We ran r2SCAN on the (010) surface of monoclinic Cu2SiS3 in Cc (16.6 Å film) and found that its electron affinity (EA) is 4.58 eV.